crystal & symmetry & case & method & volume [Å³/atom] \\
\hline
Cu2CdGeSSe3 & Cm, No. 8 & 1 GPa & DFT-HSE06 & 22.2 \\
ordered SnS0.25Se0.25Te0.5 & R3m, No. 160 & (11-20) plane strained biaxially by +1.2% & optB88-vdW & 31.9 \\
antiperovskite Mg3NBi & - & 10 GPa & GAM & 16.0 \\
Cs4TlI5 & I4 & - & DFT-r2SCAN & 56.1 \\
Zr4AuSnC2 & P-6m2, No. 187 & - & DFT-r2SCAN & 17.6 \\
ordered AgBr0.5Cl1.5 & Pm, No. 6 & - & rVV10 & 25.3 \\
Tl2H2I3Br & Fmm2, No. 42 & (001) plane strained biaxially by -1% & DFT-r2SCAN & 32.3 \\
ordered Cd0.25Zn0.75Se0.75Te0.25 & R3m, No. 160 & - & DFT (LDA) & 24.2 \\